Simulation summary

BF9Sn3 in P2_1/c / r²SCAN+rVV10 and r²SCAN / strongest infrared line wavenumber: 999 cm^-1 / I_IR of the strongest band: 956 km/mol / total intensity of the IR-active modes: 5945 km/mol / largest ω_LO among the polar modes: 1173 cm^-1